{"formula": "anatase hafnium dioxide", "case": "(001)-plane biaxial strain: +1%, cell clamped out of plane", "xc": "DFT-r2SCAN", "remark": "doubtful", "hole effective mass (harmonic mean over directions) [mₑ]": 1.768}
{"formula": "CrNbZrN₃", "sg": "#44", "xc": "DFT-PBEsol", "maximum first-shell bond length around niobium [angstrom]": 2.251}